Crystal; Space group; Case; Functional; Remark; Result
TiRu; -; (110) film, about 9 Å thick, with Fe for the outermost Ti; PBEsol; -; magnetic moment per atom 0.89 μ_B/atom
Y4Ag2InGa; R-3m; (11-20) surface, 5.1 Å film; r²SCAN; -; surface energy σ 1.10 J m⁻²
YScCS; R3m; (11-20) surface, 3.6 Å film; EV93; -; electron affinity (EA) 1.89 eV
TiIr2Cu; P4/mmm; neutral Ir vacancy, 32-atom cell, from the pure elements; AM05; doubtful: it includes the strain energy of another functional's geometry; E_form 2.23 eV
(001) PoY surface; Fm3̄m, #225; 9.4 Å thick film; LDA; doubtful; E_vac − EF 3.27 eV
Pd₁₄SnTi; P4/mmm, #123; neutral antisite Ti on the Pd sublattice (Ti_Pd) (site 3 of 5), calculated in a cell of 32 atoms; r²SCAN; -; density of electronic states g(E) within roughly 0.4 eV on either side of the Fermi level 0.801 states/eV per atom
(100) AlFeLa₂O₆ surface; I4/m, #87; 5.4 Å thick film; WC; not the ground state; highest spin moment of any atom 3.914 μB
YMn2B2; I4/mmm; neutral Mn-on-Y antisite defect, 25-atom cell, chemical potentials of the pure elements; PBEsol; -; E_form 2.73 eV